Computed values

optB88-vdW//rev-vdW-DF2 predicts that CHOH on the DMBD-covered Ru(10-15) surface (1.2 DMBD nm⁻²) (1.69 nm² cell, dmbd: 2,3-dimethylbutadiene) (remark: the same calculation in rev-vdW-DF2 missed its lab check on clean surfaces; the clean surface's cell may differ in width) has a change in adsorption energy from the clean surface (positive if weaker) of -0.12 eV.
optB88-vdW//rev-vdW-DF2 gives chd adsorbed on Mo(110) precovered with 1.7 PhEt per nm² (1.75 nm² cell, PhEt: ethylbenzene, chd: 1,3-cyclohexadiene) (remark: the same calculation in rev-vdW-DF2 missed its lab check on clean surfaces; the search may have missed a lower arrangement of the layer; the clean surface's cell may differ in width) a change in adsorption energy from the clean surface (positive if weaker) of 0.33 eV.